With vdW-DF-cx, we obtain for Cd₃O(OH)₄ (#166) a magnetic moment of 0.00 μ_B/atom.
Calculations on Ba3ZrTi2O9 (Cm) with r²SCAN+rVV10 yield a computed band gap Eg of 2.62 eV.
Calculations on Sr₂HfCo₄Si₄ (#139) with DFT (r2SCAN) yield a D_calc of 5.85 g/cc, a decomposition energy (negative if stable) of 17 meV/atom, an E_coh of 4.85 eV atom⁻¹ and a DOS at the Fermi level of 0.41 per eV per atom.
Calculations on 4H-SiC, doped with 10^20 cm⁻³ Al, grown at 1800 °C with anion share 0.8 with VASP (PBEsol) yield a log10 of the hole concentration in cm⁻³ of 19.40, an acceptor energy level of 0.160 eV and a dopant chemical potential relative to saturation of -0.289 eV.
Calculations on magnesium-doped CuAlO₂ containing 50 mol% CuGaO₂, with a dopant concentration of 10^19.9 cm⁻³, after growth in 10^−2 bar of hydrogen at 700 °C, copper share 1 and anion share 0.6 followed by annealing at 600 °C with our DFT code (r²SCAN) (remark: hydrogen from H2 or its compound with the anion, whichever gives it the lower chemical potential) yield a log10 of the hole concentration in cm⁻³ of 18.71 and an acceptor energy level of 0.497 eV.
Calculations on KHS (#87) (start: r²SCAN) with GW (G0W0 from r²SCAN) yield a computed band gap Eg of 5.79 eV.
With r²SCAN+rVV10, we obtain for thorutite (ThTi₂O₆) an effective mass of electrons of 2.21 mₑ.
Calculations on Ba₂Pt₂Cu (#64) with DFT (r2SCAN) yield a D_calc of 9.71 g/cc, an E_coh of 4.51 eV atom⁻¹ and a DOS at the Fermi level of 0.528 per eV per atom.
With HISS, we obtain for K₃Br₂Cl (#164) a computed bandgap energy Eg from HISS of 6.26 eV and a computed HISS minimum direct gap minus fundamental gap of 0.00 eV.
With our DFT code (PBEsol), we obtain for HfO2: the (−111) surface of monoclinic HfO2 with 5 F and 1 H added, and 2 O removed, structure cdc8d5 an E_rel (start = 0) of -1.56 eV.
With DFT (PBE), we obtain for Nd₂NiAs₂ (#115) an enthalpy of formation of -1.14 eV atom⁻¹.
Calculations on the SrNi₂Ge₂(103) surface (#139) (no spin) with DFT (r2SCAN) yield a surface energy of 0.90 J/m^2.
With r²SCAN+rVV10, we obtain for Ba₃AsO (#62) a D_calc of 5.67 g/cc, an E_coh of 4.26 eV atom⁻¹ and a DOS at the Fermi level of 0.707 per eV per atom.
With r²SCAN+rVV10, we obtain for LiHg₄Po₅ (#82) a volume per atom of 36.3 Å³/atom.
Calculations on CaBeF₄ (#141) with DFT (r2SCAN) yield an enthalpy of formation of -3.91 eV atom⁻¹.
With DFT (r2SCAN), we obtain for the KPt₂P₂(001) surface (#12) a work function of 0.89 eV.
Calculations on Th₂N₂Te (#139) with hybrid DFT (HSE06) yield a computed direct band gap of 2.40 eV, a D_calc of 9.38 g/cc and a decomposition energy (negative if stable) of -368 meV/atom. As measured, it has a density of 9.44 g/cm³ (U2N2Sb type, X-ray density, X-ray diffraction).
Calculations on the ClV⁺ center in 3C-SiC with three back Sn atoms under (+0.4, −2, −2)% strain with r²SCAN hyperfine tensor yield an anisotropic HFCC b of ¹³C at C1 of 21.2 MHz.
With DFT (r2SCAN), we obtain for LaY₂Cu₄ (#71) a magnetic moment of 0.00 μ_B/atom.
With DFT (r2SCAN), we obtain for the HfZr₂(313) surface (#8) a surface energy of 1.95 J/m^2.
Calculations on ThGeSe (#129) with r²SCAN+rVV10 yield a magnetic moment of 0.00 μ_B/atom.
Calculations on the pyrochlore Sm₂Ti₂O₇(331) surface with DFT (r2SCAN) yield a surface energy of 1.16 J/m^2.
With DFT (r2SCAN), we obtain for RhOF (#198) a shear modulus of 103 GPa and a Young's modulus of 266 GPa.
Calculations on PbSnF₈ (#65) with r²SCAN+rVV10 yield a volume per atom of 13.4 Å³/atom.